monoclinic hafnium oxide (P2_1/c), complex formed by In at the Hf position and Nb at the Hf position (InHf–NbHf), most favourable atomic arrangement for each defect charge
functional: DD-r²SCAN
remark: not checked against measurements
(0/+) CTL above the VBM: 0.89 eV
pressure coefficient of the energy separation from the VBM up to the (+1/0) level: 0 meV/GPa
pressure coefficient of the energy separation from the (+1/0) level up to the CBM: 8 meV/GPa

theta-alumina, Hf at the Al position (HfAl), 6-coordinate Al site, mean Al–O bond length 1.93 Å, spin-only moments 1 μB (charge 0) and 0 μB (charge -1)
functional: DFT-HSE06
(-/0) CTL above the VBM: 5.82 eV
(-/0) CTL below the CBM: 0.76 eV

silicon carbodiimide nitride (Aea2), Ga at the C position (GaC)
functional: DFT-HSE06
remark: the carriers may be the host's own; a charge may not be stable; the host's gap may be too narrow; not checked against measurements
(3-/-) CTL above the VBM: 4.68 eV
(3-/-) CTL below the CBM: 1.10 eV

Mg3CdTe4 (P-43m), Ir at the Cd position (IrCd), alloy with an ordered atomic arrangement
functional: r²SCAN+rVV10 with HSE06 band edges
remark: spin-orbit coupling matters here, and is left out; less sure for a partly filled d or f shell; a charge may not be stable; the host's gap may be too narrow
(+/2+) CTL above the VBM: 0.28 eV
(+/2+) CTL below the CBM: 2.47 eV

single-atom Pt adsorbate on free-standing penta-PdSe2 monolayer
functional: dielectric-dependent range-separated hybrid r²SCAN
remark: the same atoms are lower as another defect; such values missed their lab check
(0/+) CTL above the VBM: 0.45 eV
(0/+) CTL below the CBM: 2.35 eV
CTL (+1/0) w.r.t. vacuum: -5.85 eV
(-/0) CTL above the VBM: 1.75 eV
(-/0) CTL below the CBM: 1.05 eV
CTL (0/-1) w.r.t. vacuum: -4.55 eV

an extra La atom in hydrogenated amorphous silicon carbonitride (SiCN:H) with 21% H, mean over cells' lowest sites
functional: HSE06 on r²SCAN geometries
remark: not checked against measurements; the glass is a bond-switching model; the guest binds to a flaw of the glass in some cells
(+/3+) CTL above the VBM: 0.46 eV
(0/+) CTL above the VBM: 2.96 eV

diamond-cubic germanium (Fd-3m), complex formed by a substitutional P impurity and a substitutional Sb impurity (PGe–SbGe), most favourable atomic arrangement for each defect charge
functional: DD-r²SCAN
remark: the pair may not be bound
(0/2+) CTL above the VBM: 0.32 eV
pressure coefficient of the energy separation from the VBM up to the (+2/0) level: -6 meV/GPa
pressure coefficient of the energy separation from the (+2/0) level up to the CBM: 54 meV/GPa

InGaZnO4 (P2/m), N on O's site next to Zn on Ga's site, with its cations ordered, on the O site with 2 Ga + 2 Zn neighbours at a mean 1.99 Å, net spin 2 μB at charge +2 and 1 μB at charge +1, in a metastable form at charge +1
functional: HISS
remark: one charge is never the lowest (negative U); this method missed its lab check
(+/2+) CTL above the VBM: 2.43 eV
(+/2+) CTL below the CBM: 1.61 eV